Simulation summary

Task: estimate the r2SCAN + SOC result for holes in the valence band of orthorhombic Se4 Sn1 Sr3 (Pmm2) (remark: The undoped crystal's own electrons and holes change the coefficient by 10 μV/K or more up to 10¹⁸ per cm³ at 900 K, and the second set's often at heavier doping and lower temperature too. Those values hang on the gap, and on giving electrons and holes the same relaxation time. r2SCAN usually makes a gap too narrow. HSE06 gives these bands a gap of 0.98 eV).
Answer: Seebeck coefficient at 300 K (doping 1e+18 per cm³) 407 μV/K, Seebeck coefficient at 300 K (doping 1e+19 per cm³) 212 μV/K and Seebeck coefficient at 300 K (doping 1e+20 per cm³) 67 μV/K

Task: estimate the r2SCAN + SOC result for conduction electrons in triclinic C20H26O16Zn2 (P-1).
Answer: Seebeck coefficient at 300 K (doping 1e+18 per cm³) -656 μV/K, Seebeck coefficient at 300 K (doping 1e+19 per cm³) -458 μV/K, Seebeck coefficient at 300 K (doping 1e+20 per cm³) -262 μV/K and Seebeck coefficient at 300 K (doping 1e+21 per cm³) -69 μV/K

Q: What does HSE06 + SOC give for conduction electrons in trigonal Al2 H2 Sr1 (P-3m1)?
A: The Seebeck coefficient at 300 K (doping 1e+18 per cm³) is -25 μV/K, the Seebeck coefficient at 300 K (doping 1e+19 per cm³) is -26 μV/K, the Seebeck coefficient at 300 K (doping 1e+20 per cm³) is -34 μV/K and the Seebeck coefficient at 300 K (doping 1e+21 per cm³) is -22 μV/K.

Task: estimate the r2SCAN + SOC result for holes in the valence band of triclinic AgScCr2O8·2H2O (P-1) (remark: The undoped crystal's own electrons and holes change the coefficient by 10 μV/K or more up to 10¹⁸ per cm³ at 900 K, and the second set's often at heavier doping and lower temperature too. Those values hang on the gap, and on giving electrons and holes the same relaxation time. r2SCAN usually makes a gap too narrow. HSE06 gives these bands a gap of 2.81 eV; The holes are so heavy that they may hop rather than move in bands, which the calculation assumes).
Answer: Seebeck coefficient at 300 K (doping 1e+18 per cm³) 703 μV/K, Seebeck coefficient at 300 K (doping 1e+19 per cm³) 505 μV/K, Seebeck coefficient at 300 K (doping 1e+20 per cm³) 308 μV/K and Seebeck coefficient at 300 K (doping 1e+21 per cm³) 124 μV/K

Q: What does r2SCAN + SOC give for holes in the valence band of rhombohedral Cu1 Ga1 Te2 (R3m) (remark: The undoped crystal's own electrons and holes change the coefficient by 10 μV/K or more up to 10²⁰ per cm³ at 300 K, up to 10²¹ at 600 K and up to 10²¹ at 900 K, and the second set's often at heavier doping and lower temperature too. Those values, of which some even have their sign reversed, hang on the overlap, and on giving electrons and holes the same relaxation time. r2SCAN can close a real gap. HSE06 gives these bands no gap)?
A: The Seebeck coefficient at 300 K (doping 1e+18 per cm³) is -14 μV/K, the Seebeck coefficient at 300 K (doping 1e+19 per cm³) is -14 μV/K, the Seebeck coefficient at 300 K (doping 1e+20 per cm³) is -9 μV/K and the Seebeck coefficient at 300 K (doping 1e+21 per cm³) is 24 μV/K.

Task: estimate the r2SCAN + SOC result for conduction electrons in high-temperature monoclinic BiPO4.
Answer: Seebeck coefficient at 300 K (doping 1e+18 per cm³) -684 μV/K, Seebeck coefficient at 300 K (doping 1e+19 per cm³) -486 μV/K, Seebeck coefficient at 300 K (doping 1e+20 per cm³) -294 μV/K and Seebeck coefficient at 300 K (doping 1e+21 per cm³) -125 μV/K

Q: What does r2SCAN + SOC give for conduction electrons in marcasite-type RuSb2 (Pnnm) (remark: The undoped crystal's own electrons and holes change the coefficient by 10 μV/K or more up to 10¹⁹ per cm³ at 300 K, up to 10²⁰ at 600 K and up to 10²⁰ at 900 K, and the second set's often at heavier doping and lower temperature too. Those values, of which some even have their sign reversed, hang on the gap, and on giving electrons and holes the same relaxation time. HSE06 gives these bands a gap of 0.52 eV)?
A: The Seebeck coefficient at 300 K (doping 1e+18 per cm³) is -144 μV/K, the Seebeck coefficient at 300 K (doping 1e+19 per cm³) is -324 μV/K, the Seebeck coefficient at 300 K (doping 1e+20 per cm³) is -154 μV/K and the Seebeck coefficient at 300 K (doping 1e+21 per cm³) is -45 μV/K.

Task: estimate the HSE06 + SOC result for holes in the valence band of rhombohedral Bi3 O6 Sc1 (R-3).
Answer: Seebeck coefficient at 300 K (doping 1e+18 per cm³) 654 μV/K, Seebeck coefficient at 300 K (doping 1e+19 per cm³) 456 μV/K, Seebeck coefficient at 300 K (doping 1e+20 per cm³) 262 μV/K and Seebeck coefficient at 300 K (doping 1e+21 per cm³) 90 μV/K

Q: What does r2SCAN + SOC give for holes in Ca3ZnO4 (Pmn21)?
A: The Seebeck coefficient at 300 K (doping 1e+18 per cm³) is 752 μV/K, the Seebeck coefficient at 300 K (doping 1e+19 per cm³) is 553 μV/K, the Seebeck coefficient at 300 K (doping 1e+20 per cm³) is 354 μV/K and the Seebeck coefficient at 300 K (doping 1e+21 per cm³) is 153 μV/K.

Q: What does r2SCAN + SOC give for holes in the valence band of orthorhombic Hg1 Se2 Zn1 (Pmn21) (remark: The undoped crystal's own electrons and holes change the coefficient by 10 μV/K or more up to 10¹⁸ per cm³ at 600 K and up to 10¹⁹ at 900 K, and the second set's often at heavier doping and lower temperature too. Those values, of which some even have their sign reversed, hang on the gap, and on giving electrons and holes the same relaxation time. r2SCAN usually makes a gap too narrow. HSE06 gives these bands a gap of 0.81 eV)?
A: The Seebeck coefficient at 300 K (doping 1e+18 per cm³) is 408 μV/K, the Seebeck coefficient at 300 K (doping 1e+19 per cm³) is 224 μV/K, the Seebeck coefficient at 300 K (doping 1e+20 per cm³) is 88 μV/K and the Seebeck coefficient at 300 K (doping 1e+21 per cm³) is 35 μV/K.

Task: estimate the r2SCAN + SOC result for conduction electrons in tetragonal Al1 F4 Rb1 (P4/mmm).
Answer: Seebeck coefficient at 300 K (doping 1e+18 per cm³) -406 μV/K, Seebeck coefficient at 300 K (doping 1e+19 per cm³) -215 μV/K and Seebeck coefficient at 300 K (doping 1e+20 per cm³) -69 μV/K

Task: estimate the r2SCAN + SOC result for conduction electrons in monoclinic Ga1 Ge1 P1 Sr2 (P21/m) (remark: The undoped crystal's own electrons and holes change the coefficient by 10 μV/K or more up to 10¹⁹ per cm³ at 300 K, up to 10²⁰ at 600 K and up to 10²⁰ at 900 K, and the second set's often at heavier doping and lower temperature too. Those values, of which some even have their sign reversed, hang on the gap, and on giving electrons and holes the same relaxation time. r2SCAN usually makes a gap too narrow. HSE06 gives these bands a gap of 0.39 eV).
Answer: Seebeck coefficient at 300 K (doping 1e+18 per cm³) -45 μV/K, Seebeck coefficient at 300 K (doping 1e+19 per cm³) -324 μV/K, Seebeck coefficient at 300 K (doping 1e+20 per cm³) -170 μV/K and Seebeck coefficient at 300 K (doping 1e+21 per cm³) -43 μV/K